LDA run on Ti2VFe (P4/mmm) finished: mean density of states in a window of roughly ±0.4 eV centred on EF = 1.144 states/eV per atom
PET-MAD-S 1.6 (machine-learned potential) run on Y2ZnIn (P4/mmm) finished: formation energy per atom = -0.53 eV/atom
HSE06 run on (110)-oriented ordered Sc0.5In0.25Al0.25N surface (P4/mmm), 4.4 Å slab finished: theoretical minimum direct band gap = 1.467 eV
PBEsol run on La5Ru3Al2 (I213), point defect Mn_{Ru}, site fraction 1/12 (remark: doubtful) finished: substitution energy = 1.49 eV
MVS run on (10-11)-oriented Rb2Sb2Al2O7 surface (P-3m1), 12.7 Å slab finished: E_vac − E_CBM = 2.36 eV
vdW-DF2 run on La3Y2Sn3 (P63/mcm) finished: mean density of states in a window of roughly ±0.4 eV centred on EF = 0.995 states/eV per atom
r2SCAN+rVV10 run on (110)-oriented Cs2KCrBr6 surface (Fm-3m), 7.9 Å slab finished: E_vac − E_CBM = 3.87 eV
r2SCAN+rVV10 run on Co2PtCu4Al3 (P3m1), point defect Zn_{Cu} (site 4 of 4), site fraction 1/12 (remark: doubtful: it includes the strain energy of another functional's geometry) finished: substitution energy = -0.35 eV
vdW-DF-cx run on (100)-oriented ZrCoSi surface (Pnma), 16.0 Å slab finished: mean density of states in a window of roughly ±0.2 eV centred on EF = 0.758 states/eV per atom
r2SCAN run on VW3N4 (Pmm2), neutral W vacancy (site 2 of 3), 32-atom cell finished: mean density of states in a window of roughly ±0.4 eV centred on EF = 0.390 states/eV per atom
HSEsol run on (11-20)-oriented YZrB4 surface (P6/mmm), 8.0 Å slab (remark: doubtful: it includes the strain energy of another functional's geometry) finished: γ_surf = 3.25 J/m^2
PBEsol run on VIrCoGa (F-43m), neutral point defect v_{Ir}, pure-element reservoirs, 32-atom supercell finished: E_form = 1.65 eV
r2SCAN run on (110)-oriented FeIrCo4 surface (Pmmm), 6.2 Å slab (remark: not the ground state; doubtful: it includes the strain energy of another functional's geometry) finished: γ_surf = 2.15 J/m^2
r2SCAN+rVV10 run on Cr2FeGaN (P4/mmm), neutral point defect Fe_{Ga}, cell size N_atoms = 30 (remark: doubtful: the cells may differ in a second way, such as a distortion that only some of them made, so their differences needn't come from the stated change) finished: mean density of states in a window of roughly ±0.4 eV centred on EF = 0.638 states/eV per atom, spin polarisation near the Fermi level = -8.61 %
LDA run on Au5Ag4Al (P4/mmm), (110) surface, 4.2 Å film finished: electron work function = 4.86 eV
HSE06 run on (10-11)-oriented Ag4Sn2Se5 surface (R-3m), 3.6 Å slab finished: electron work function = 5.72 eV
rVV10 run on (110)-oriented USb surface (Pm-3m), 10.4 Å slab finished: electron work function = 4.01 eV
r2SCAN+D3(BJ) run on stishovite (SiO2) (P42/mnm), point defect Be_{Si}, site fraction 1/16 finished: substitution energy = 5.84 eV
r2SCAN+D3(BJ) run on W2S3Te (C2/m), sheet, 4 layers finished: ionization potential (IP) = 4.37 eV
TASK run on Ti2RhNiSb2 (R3m), point defect P_{Sb} (next to 3 Ni, 1 Rh and 6 Ti), site fraction 1/8 (remark: doubtful: the cells may be in different spin or electronic states, so their differences needn't come from the stated change) finished: mean density of states in a window of roughly ±0.4 eV centred on EF = 0.524 states/eV per atom
HSE06 run on (11-20)-oriented Ga4BAs4Sb surface (R3m), 3.9 Å slab finished: E_vac − E_CBM = 3.59 eV
WC run on V3WO8 (Immm) finished: mean density of states in a window of roughly ±0.4 eV centred on EF = 0.459 states/eV per atom, spin polarisation near the Fermi level = 83.18 %, largest local spin magnetic moment μ_spin = 1.581 μ_B
HSE06 run on (010)-oriented In2BiTe surface (Cmcm), 8.9 Å slab finished: electron work function = 4.71 eV
r2SCAN+D3(BJ) run on Hf3SnS4Se2Te2 (Cm) finished: atomic volume = 25.8 Å^3/atom